Calculated properties

sodium diselenide (P6_3/mmc, No. 194) | r²SCAN+rVV10 | mean atomic volume: 24.7 Å³ per atom